{"compound": "TlFeB2O6", "space_group": "R-3", "method": "LDA+U", "remark": "not the ground state", "net magnetic moment μ [Bohr magnetons per atom]": 0.5}
{"compound": "HgRhNiIn", "space_group": "F-43m", "system": "in the MgRhNiIn lattice", "method": "PBEsol", "net magnetic moment μ [Bohr magnetons per atom]": 0.0}
{"compound": "VSn2Se4Te2", "space_group": "C2/m", "system": "in the VPt2Se4Te2 lattice", "method": "TPSS", "net magnetic moment μ [Bohr magnetons per atom]": 0.2}
{"compound": "ZrFe4Au", "space_group": "F-43m", "method": "PBEsol", "net magnetic moment μ [Bohr magnetons per atom]": 1.2}
{"compound": "CrPtS2", "space_group": "R-3m", "method": "PBEsol", "net magnetic moment μ [Bohr magnetons per atom]": 0.2}
{"compound": "GdMnCo4", "space_group": "F-43m", "method": "PBEsol", "remark": "not the ground state", "net magnetic moment μ [Bohr magnetons per atom]": 2.7}
{"compound": "VSi4C5", "space_group": "P3m1", "method": "PBEsol", "net magnetic moment μ [Bohr magnetons per atom]": 0.0}
{"compound": "FeO2", "space_group": "P42nm", "system": "-0.8% strain applied along the [100] axis", "method": "HSE06", "net magnetic moment μ [Bohr magnetons per atom]": 0.0}